HSE12+SOC run on Ba6Pd2Zn, (11-20) film, about 8 Å thick (on the ordered crystal's own axes) (remark: doubtful: this k-mesh is coarse for a metal) finished: WF = 2.20 eV